Sc5As4Se [Immm] was studied in r²SCAN+rVV10, where its volume equals 20.3 Å³/atom.
Cu16Zn7NiSn8S32 [P1] was studied in r²SCAN, where its formation energy equals -0.56 eV/atom.
A neutral Cu vacancy in Cu2PdTe6 [P21/c] (Cu-rich) was studied in r²SCAN+rVV10, where its formation energy equals 0.39 eV.
Ti8Mo2Os [C2/m] was studied in r²SCAN, where its bulk modulus equals 153 GPa.